With TM, we obtain for Sr4Ti3O10 (I4/mmm) an atomic volume of 12.8 Å3/atom.
With optB86b-vdW, we obtain for ordered Ga0.5In0.5SbTe3 (Imm2) a near-Fermi-level density of states (DOS, window half-width ≈ 0.2 eV) of 0.445 states/eV per atom.
Calculations on ordered BaGe0.5Si0.5N2 (I-4) with TASK yield a hole effective mass (harmonic mean over directions) of 1.006 mₑ.
Calculations on Cu2HgCl2Br2 (C2) with hybrid DFT (HSE06) yield a formation energy per atom of -0.63 eV atom⁻¹.